First-principles data

With r²SCAN, we obtain for Fe4NiPt4 (I4/mmm) a mean net atomic charge of Fe from Bader analysis of 0.60 e, a mean net atomic charge of Ni from Bader analysis of 0.28 e and a mean net atomic charge of Pt from Bader analysis of -0.67 e.
With r²SCAN, we obtain for Cu2ScZn2 (P21/m) a shortest Cu–Zn distance of 2.35 Å and a shortest Sc–Cu distance of 2.67 Å.
With r²SCAN, we obtain for ordered Zr0.25Ti0.75V2 (Cm) a dNN(V–V) of 2.41 Å, a shortest Ti–V distance of 2.82 Å and a shortest Zr–V distance of 2.91 Å.
With r2SCAN+rVV10 shifted to the HSE06 gap, we obtain for BiSeSn (P3m1) a calculated absorption onset energy minus bandgap of 0.20 eV, an optical absorption edge at 10 μm⁻¹ (direct transitions only) of 0.78 eV, a coefficient of direct absorption for 589 nm light of 91 per μm and an ideal solar cell efficiency for a 0.5 μm thick absorber with direct absorption only of 1.8 %.
Calculations on Ag3AuY4 (P4/mmm) with r²SCAN yield a 450 nm reflectance of 32 %, a 550 nm reflectance of 38 %, a 633 nm reflectance of 52 % and a 650 nm reflectance of 56 %.
With r²SCAN, we obtain for Au3La6Rh (P21/c) a mean net atomic charge of La from Bader analysis of 1.25 e, a mean net atomic charge of Rh from Bader analysis of -1.92 e and a mean net atomic charge of Au from Bader analysis of -1.86 e.
With r²SCAN, we obtain for CaGeMgO4 (Pnma) an incompressibility of 105 GPa.
With r²SCAN, we obtain for CCoPtSc2 (P4/mmm) an incompressibility of 148 GPa.
With r²SCAN, we obtain for AgF4Sr (C2/m) an E_form of -2.8 eV per atom.
Calculations on MoO2Cl2·H2O (Pmn21) with r2SCAN+rVV10 yield a B/G of 1.73, a longitudinal elastic wave velocity (vl) of 3.83 km/s, a transverse acoustic velocity of 2.19 km/s, a mean sound velocity vm of 2.43 km/s, a Debye temperature (ΘD) of 294 K and a minimal lattice thermal conductivity (k_min) of 0.75 W/(m·K).
Calculations on As3SnZn2 (Cc) with HSE06 yield a calculated band gap including spin-orbit coupling of 0.00 eV.
With r²SCAN, we obtain for B4Ir5Sc2 (Fmmm) a Sc 3d PDOS at EF (states/eV/Sc atom) of 0.73, an Ir 5d PDOS at EF (states/eV/Ir atom) of 0.19 and a B 2p PDOS at EF (states/eV/B atom) of 0.11.
With r²SCAN, we obtain for Dy2Zn17 (P63/mmc) a mean Bader atomic volume of dysprosium of 17.5 Å^3 and a mean Bader atomic volume of zinc of 15.1 Å^3.
Calculations on B2H8KRb (R-3m) with r²SCAN yield a magnitude of e²qQ/h at the K site of 0.155 MHz, a highest nuclear quadrupole resonance frequency of potassium of 0.077 MHz, an EFG Vzz (B) of -0.045 ×10²¹ V/m², an asymmetry parameter of the electric field gradient at B of 0.00, a magnitude of e²qQ/h at the B site of 0.045 MHz and a highest nuclear quadrupole resonance frequency of boron of 0.022 MHz.
With r2SCAN+U, we obtain for Mg3Fe3(PO4)4 (P1) a single-crystal elastic constant C44 of 38.9 GPa, a single-crystal elastic constant C55 of 33.0 GPa, a single-crystal elastic constant C66 of 30.1 GPa, a single-crystal elastic constant C14 of -0.5 GPa, a single-crystal elastic constant C15 of -1.7 GPa and a single-crystal elastic constant C16 of 4.3 GPa.
With r²SCAN, we obtain for AlCoTa (P-62m) an electronic density of states N(EF) with SO coupling of 0.14 per eV per atom and a binding energy per atom relative to free atoms (SOC included) of 5.59 eV per atom.
With r2SCAN+rVV10, we obtain for HfNa2Te3 (C2/m) an EFG Vzz (Hf) of -2.91 ×10²¹ V/m², an asymmetry parameter of the electric field gradient at Hf of 0.04, a magnitude of e²qQ/h at the Hf site of 237 MHz and a highest nuclear quadrupole resonance frequency of hafnium of 50.8 MHz.
With HSE06, we obtain for 15R-barium manganite a calculated bandgap of 3.5 eV.
Calculations on Ge2LaO7Sc (C2) with r²SCAN yield an incompressibility of 123 GPa.
Calculations on Ag7NbS6 (Pc) with r²SCAN yield a single-crystal elastic constant C11 of 38.3 GPa, a single-crystal elastic constant C12 of 24.2 GPa, a single-crystal elastic constant C13 of 22.5 GPa, a single-crystal elastic constant C22 of 53.0 GPa, a single-crystal elastic constant C23 of 19.6 GPa and a single-crystal elastic constant C33 of 38.2 GPa.
Calculations on Ni5Ta2 (Ibam) with r²SCAN yield a resistivity × MFP, worst axis of 19.2 ×10⁻¹⁶ Ω m².
Calculations on Ca2V(HPO4)2(PO4)·H2O (C2/c) with r2SCAN+U shifted to the HSE06 gap yield an optical absorption edge at 1 μm⁻¹ (direct transitions only) of 3.39 eV, a calculated absorption onset energy minus bandgap of 0.03 eV, an optical absorption edge at 10 μm⁻¹ (direct transitions only) of 6.76 eV, a coefficient of direct absorption for 589 nm light of 0.00 per μm and an ideal solar cell efficiency for a 0.5 μm thick absorber with direct absorption only of 0.9 %.
With r2SCAN+rVV10, we obtain for NpSe2Cl2 (C2/m) a m*e (∥ layers) of 6.1 m0, a density of states effective mass for electrons of 6.8 m0, a Nc at 300 K of 4.4e+20 per cm³, an energy separation to the next conduction band of the same spin of 0.05 eV, a mh* of 4.0 m0 and an in-plane hole effective mass of 6.6 m0.
Calculations on Cr2MnNa2O6 (C2/m) with r2SCAN+U shifted to the HSE06 gap yield an index of refraction at 589 nm for light polarized perpendicular to the ab-plane of 1.93, a n (E ∥ a, λ = 589 nm) of 2.24 and a refractive index n along [010] at λ = 589 nm of 2.25.
Calculations on InSc2Zr5 (Amm2) with r²SCAN yield an abs. cross section per particle volume (small sphere in water, 400–700 nm) of 15 μm²/μm³ and an abs. cross section per particle volume (small sphere in water, 700–1350 nm) of 4.4 μm²/μm³.
Calculations on Nb3S4 (P63/m) with r²SCAN yield a 4d-projected electron count per Nb site in the occupied bands of 4.2, a DOS-weighted average of E − EF over occupied Nb 4d states of -3.03 eV, a 3p-projected electron count per S site in the occupied bands of 4.4 and a DOS-weighted average of E − EF over occupied S 3p states of -4.35 eV.
With r²SCAN, we obtain for Nb5Sn (Cmmm) a L* value of 79, a color coordinate a* of 3, a CIELAB b* of 5 and a C* of 6.
Calculations on Ta3I7 (Cmce) with r2SCAN+rVV10 yield a conduction-band effective mass of 3.90 m0.
With r²SCAN, we obtain for Ru2ScTa (P4/mmm) a shortest Sc–Ru distance of 2.74 Å and a shortest Ta–Ru distance of 2.74 Å.
With r2SCAN+U, we obtain for CrO7P2 (P-1) a convex hull distance ΔE_hull of 76 meV atom⁻¹ and a crystal density of 3.12 g/cc.
Calculations on the 155Gd Mössbauer resonance in Br6Cs2GdK (Fm-3m) with r2SCAN+rVV10 yield a gadolinium isomer shift δIS (rel. to source in SmPd3 matrix) of 0.50 mm/s and an e²qQ for Gd of 0.00 mm/s.
With r²SCAN, we obtain for NiYZn2 (Cmcm) a 450 nm reflectance of 59 %, a 550 nm reflectance of 53 %, a 633 nm reflectance of 51 % and a 650 nm reflectance of 51 %.